Calculated properties

- amorphous form of InGaZnO4, In atom (bonded to 6 O at 2.13 to 2.21 Å), defect-free, quenched sample 6: HSE06 on r2SCAN geometries (remark: such values missed their lab check, which had only other elements; a learned potential made the glass) C_Q(¹¹⁵In) 94 MHz